Relaxed structures from a DFT study of TaCl5 adsorbed on Si(111), with one Cl on each top Si atom

They can include metastable forms and reference structures, such as a clean host or a free molecule. Learned potentials proposed many of the starting structures, and made any amorphous part.

A slab (Cl14H9Si54Ta), relaxed in r2SCAN+rVV10 with the first 27 atoms held:
78
Lattice="11.531 0 0 -5.7655 9.9862 0 0 0 32" pbc="T T F"
H 1.921 1.11 5
H 5.765 1.11 5
H 9.609 1.11 5
H 0 4.439 5
H 3.843 4.439 5
H 7.687 4.439 5
H -1.922 7.767 5
H 1.921 7.767 5
H 5.765 7.767 5
Si 1.922 1.11 6.495
Si 5.766 1.11 6.495
Si 9.609 1.11 6.495
Si 0 4.438 6.495
Si 3.844 4.438 6.495
Si 7.687 4.438 6.495
Si -1.922 7.767 6.495
Si 1.922 7.767 6.495
Si 5.766 7.767 6.495
Si 0 0 7.28
Si 3.844 0 7.28
Si 7.687 0 7.28
Si -1.922 3.329 7.28
Si 1.922 3.329 7.28
Si 5.766 3.329 7.28
Si -3.844 6.657 7.28
Si 0 6.657 7.28
Si 3.844 6.657 7.28
Si 0.001 0 9.629
Si 3.844 -0.001 9.628
Si 7.688 -0.001 9.629
Si -1.921 3.329 9.629
Si 1.922 3.329 9.628
Si 5.766 3.329 9.628
Si -3.843 6.658 9.629
Si 0.001 6.657 9.628
Si 3.844 6.657 9.629
Si 0.002 2.219 10.416
Si 3.844 2.218 10.412
Si 7.689 2.219 10.414
Si -1.92 5.548 10.415
Si 1.922 5.548 10.415
Si 5.767 5.548 10.415
Si -3.842 8.877 10.416
Si 0.001 8.875 10.415
Si 3.845 8.876 10.415
Si 0.002 2.219 12.773
Si 3.844 2.218 12.766
Si 7.688 2.217 12.769
Si -1.92 5.548 12.77
Si 1.921 5.548 12.771
Si 5.765 5.548 12.77
Si -3.842 8.877 12.773
Si 0.001 8.875 12.771
Si 3.844 8.876 12.771
Si 1.925 1.11 13.545
Si 5.765 1.108 13.536
Si 9.611 1.109 13.54
Si 0.001 4.437 13.544
Si 3.844 4.436 13.536
Si 7.689 4.438 13.534
Si -1.921 7.766 13.544
Si 1.923 7.766 13.543
Si 5.767 7.767 13.54
Cl 1.936 1.115 15.607
Cl 5.761 1.111 15.597
Cl 9.613 1.11 15.603
Cl 0.001 4.437 15.605
Cl 3.845 4.429 15.597
Cl 7.699 4.442 15.599
Cl -1.921 7.765 15.605
Cl 1.926 7.767 15.605
Cl 5.77 7.766 15.603
Cl 7.621 2.102 18.499
Cl 5.636 5.543 18.498
Cl 4.419 2.548 18.68
Ta 6.292 3.628 19.524
Cl 8.182 4.719 20.309
Cl 5.604 3.232 21.643

A slab (Cl14H9Si54Ta), relaxed in r2SCAN+rVV10 with the first 27 atoms held:
78
Lattice="11.531 0 0 -5.7655 9.9862 0 0 0 32" pbc="T T F"
H 1.921 1.11 5
H 5.765 1.11 5
H 9.609 1.11 5
H 0 4.439 5
H 3.843 4.439 5
H 7.687 4.439 5
H -1.922 7.767 5
H 1.921 7.767 5
H 5.765 7.767 5
Si 1.922 1.11 6.495
Si 5.766 1.11 6.495
Si 9.609 1.11 6.495
Si 0 4.438 6.495
Si 3.844 4.438 6.495
Si 7.687 4.438 6.495
Si -1.922 7.767 6.495
Si 1.922 7.767 6.495
Si 5.766 7.767 6.495
Si 0 0 7.28
Si 3.844 0 7.28
Si 7.687 0 7.28
Si -1.922 3.329 7.28
Si 1.922 3.329 7.28
Si 5.766 3.329 7.28
Si -3.844 6.657 7.28
Si 0 6.657 7.28
Si 3.844 6.657 7.28
Si -0.001 0 9.629
Si 3.844 0 9.629
Si 7.688 0 9.628
Si -1.922 3.328 9.629
Si 1.922 3.329 9.629
Si 5.765 3.329 9.629
Si -3.844 6.658 9.628
Si 0 6.657 9.629
Si 3.843 6.658 9.628
Si 0.001 2.218 10.415
Si 3.844 2.219 10.417
Si 7.688 2.218 10.415
Si -1.922 5.547 10.414
Si 1.923 5.548 10.415
Si 5.765 5.548 10.414
Si -3.843 8.877 10.415
Si 0.001 8.877 10.415
Si 3.844 8.876 10.416
Si 0.001 2.219 12.771
Si 3.844 2.219 12.774
Si 7.687 2.218 12.77
Si -1.92 5.549 12.768
Si 1.923 5.549 12.77
Si 5.764 5.548 12.769
Si -3.843 8.877 12.77
Si 0.002 8.878 12.77
Si 3.842 8.876 12.773
Si 1.923 1.109 13.544
Si 5.767 1.109 13.544
Si 9.61 1.11 13.54
Si 0.002 4.439 13.538
Si 3.845 4.438 13.544
Si 7.689 4.439 13.533
Si -1.92 7.768 13.537
Si 1.921 7.766 13.546
Si 5.766 7.767 13.54
Cl 1.921 1.106 15.606
Cl 5.769 1.108 15.606
Cl 9.608 1.109 15.603
Cl 0.001 4.445 15.598
Cl 3.846 4.44 15.606
Cl 7.681 4.434 15.598
Cl -1.914 7.764 15.597
Cl 1.912 7.761 15.607
Cl 5.766 7.764 15.602
Cl -1.804 3.348 18.505
Cl -3.787 6.788 18.506
Cl -0.583 6.343 18.672
Ta -2.452 5.266 19.53
Cl 7.195 4.179 20.334
Cl -1.749 5.671 21.642

A slab (Cl14H9Si54Ta), relaxed in r2SCAN+rVV10 with the first 27 atoms held:
78
Lattice="11.531 0 0 -5.7655 9.9862 0 0 0 32" pbc="T T F"
H 1.921 1.11 5
H 5.765 1.11 5
H 9.609 1.11 5
H 0 4.439 5
H 3.843 4.439 5
H 7.687 4.439 5
H -1.922 7.767 5
H 1.921 7.767 5
H 5.765 7.767 5
Si 1.922 1.11 6.495
Si 5.766 1.11 6.495
Si 9.609 1.11 6.495
Si 0 4.438 6.495
Si 3.844 4.438 6.495
Si 7.687 4.438 6.495
Si -1.922 7.767 6.495
Si 1.922 7.767 6.495
Si 5.766 7.767 6.495
Si 0 0 7.28
Si 3.844 0 7.28
Si 7.687 0 7.28
Si -1.922 3.329 7.28
Si 1.922 3.329 7.28
Si 5.766 3.329 7.28
Si -3.844 6.657 7.28
Si 0 6.657 7.28
Si 3.844 6.657 7.28
Si 0 0 9.629
Si 7.687 -0.001 9.629
Si -1.922 3.329 9.629
Si 1.921 3.328 9.628
Si 5.766 3.328 9.628
Si -3.842 6.657 9.628
Si -0.001 6.658 9.628
Si 3.844 6.658 9.628
Si -1.921 9.984 9.628
Si 0 2.219 10.416
Si 3.844 2.217 10.412
Si 7.688 2.218 10.416
Si -1.921 5.547 10.419
Si 1.921 5.548 10.412
Si 5.768 5.548 10.412
Si -3.843 8.876 10.415
Si 0.001 8.876 10.419
Si 3.844 8.876 10.416
Si 0 2.219 12.772
Si 3.845 2.215 12.766
Si 7.689 2.218 12.772
Si -1.919 5.546 12.776
Si 1.921 5.548 12.765
Si 5.77 5.548 12.766
Si -3.842 8.875 12.771
Si 0.002 8.874 12.776
Si 3.843 8.876 12.772
Si 1.922 1.108 13.538
Si 5.767 1.108 13.543
Si 9.611 1.108 13.544
Si 0.004 4.437 13.547
Si 3.845 4.437 13.521
Si 7.689 4.436 13.543
Si -1.921 7.766 13.546
Si 1.925 7.763 13.547
Si 5.766 7.766 13.539
Cl 1.921 1.111 15.601
Cl 5.763 1.115 15.606
Cl 9.61 1.108 15.606
Cl 0.018 4.438 15.608
Cl 3.831 4.446 15.582
Cl 7.682 4.436 15.606
Cl -1.922 7.767 15.608
Cl 1.93 7.75 15.608
Cl 5.763 7.764 15.601
Cl 3.732 2.192 18.532
Cl 5.683 5.631 18.525
Cl 2.485 5.171 18.786
Ta 4.385 4.097 19.576
Cl 6.293 3.014 20.327
Cl 3.733 4.474 21.711

A slab (Cl14H9Si54Ta), relaxed in r2SCAN+rVV10 with the first 27 atoms held:
78
Lattice="11.531 0 0 -5.7655 9.9862 0 0 0 32" pbc="T T F"
H 1.921 1.11 5
H 5.765 1.11 5
H 9.609 1.11 5
H 0 4.439 5
H 3.843 4.439 5
H 7.687 4.439 5
H -1.922 7.767 5
H 1.921 7.767 5
H 5.765 7.767 5
Si 1.922 1.11 6.495
Si 5.766 1.11 6.495
Si 9.609 1.11 6.495
Si 0 4.438 6.495
Si 3.844 4.438 6.495
Si 7.687 4.438 6.495
Si -1.922 7.767 6.495
Si 1.922 7.767 6.495
Si 5.766 7.767 6.495
Si 0 0 7.28
Si 3.844 0 7.28
Si 7.687 0 7.28
Si -1.922 3.329 7.28
Si 1.922 3.329 7.28
Si 5.766 3.329 7.28
Si -3.844 6.657 7.28
Si 0 6.657 7.28
Si 3.844 6.657 7.28
Si -1.921 3.327 9.629
Si 1.923 3.327 9.629
Si 5.767 3.327 9.628
Si -3.842 6.656 9.627
Si 0.001 6.657 9.629
Si 3.845 6.657 9.629
Si -5.765 9.985 9.629
Si -1.92 9.984 9.627
Si 1.923 9.985 9.629
Si 0.001 2.218 10.415
Si 3.846 2.216 10.412
Si 7.689 2.217 10.417
Si -1.92 5.546 10.415
Si 1.924 5.546 10.414
Si 5.768 5.547 10.413
Si -3.841 8.875 10.414
Si 0.002 8.875 10.416
Si 3.845 8.875 10.416
Si 0 2.217 12.77
Si 3.845 2.215 12.767
Si 7.688 2.217 12.774
Si -1.922 5.546 12.77
Si 1.923 5.546 12.769
Si 5.769 5.546 12.767
Si -3.842 8.872 12.768
Si 0 8.875 12.772
Si 3.844 8.874 12.773
Si 1.923 1.105 13.535
Si 5.766 1.107 13.545
Si 9.611 1.107 13.543
Si 0.001 4.437 13.538
Si 3.848 4.435 13.531
Si 7.689 4.436 13.546
Si -1.92 7.764 13.544
Si 1.921 7.764 13.54
Si 5.767 7.764 13.539
Cl 1.928 1.096 15.597
Cl 5.763 1.11 15.606
Cl 9.616 1.106 15.606
Cl 0.002 4.445 15.6
Cl 3.873 4.421 15.595
Cl 7.687 4.437 15.607
Cl -1.917 7.761 15.605
Cl 1.917 7.756 15.602
Cl 5.774 7.758 15.603
Cl 1.854 3.197 18.415
Cl 3.762 6.737 18.491
Cl 4.863 3.84 19.369
Ta 2.823 4.935 19.507
Cl 0.781 6.037 19.498
Cl 2.855 4.86 21.763
